Computed values

r2SCAN+rVV10 run on Mo (110), bare, MoOF4 adsorbed on a full inhibitor layer of acetylacetone (enol) (bound by Hacac → C5H7O2* + ½ H2; 3.3 per nm²), less one molecule per cell,, 1.54 nm² of surface per supercell finished: shortest oxygen–molybdenum distance, from the molecule to the surface = 2.09 Å, shortest fluorine–molybdenum distance, from the molecule to the surface = 2.02 Å, Δz of the precursor's Mo from the undisturbed layer's top heavy atom, positive above it = -0.6 Å, total Bader charge of the adsorbed molecule = -1.62 e
r2SCAN+rVV10 run on amorphous MoO3 with 4.1 × 10¹⁴ OH/cm² (model of Mo native oxide), RuO4 adsorbed, 1.46 nm² of surface per supercell (remark: one patch of a glass that a learned potential made) finished: shortest oxygen–molybdenum distance, from the molecule to the surface = 2.93 Å, total Bader charge of the adsorbed molecule = -0.01 e